First-principles data

We ran BEEF-vdW on rescaled rev-vdW-DF2 geometries on Pt substituting for one Ti atom at a depth of 0.4 Å in Si/Ti-terminated TiSi(210) (axes b < c < a) (remark: the same calculation in rev-vdW-DF2 missed its lab check on pure metals) and found that its substitution energy (Pt taken from solid Pt, Ti returned to solid Ti) is -0.02 eV and its segregation energy (from the like site 5.1 Å deep, negative if this site is favored) is -1.75 eV.